{"formula": "cubic Hf₄N", "sg": "Pm3̄m", "xc": "TM", "N(E) within ~0.2 eV of EF [states/eV per atom]": 0.874}
{"formula": "orthorhombic Mo₂Al₃", "sg": "Fdd2", "xc": "PBEsol", "N(E) within ~0.2 eV of EF [states/eV per atom]": 0.696, "isotropic shear modulus μ (Hill approximation) [GPa]": 76.45, "E_VRH [GPa]": 198.9, "Poisson's ratio (Voigt–Reuss–Hill average)": 0.301, "polycrystalline P-wave velocity [km/s]": 6.632, "vt (polycrystal) [km/s]": 3.537}